formula; symmetry; theory; result
tetragonal La2TlIn (001); P4/mmm; r²SCAN; specific surface energy 1.01 J/m^2
hexagonal HfVB4; P6/mmm; GGA-PBEsol; incompressibility 277 GPa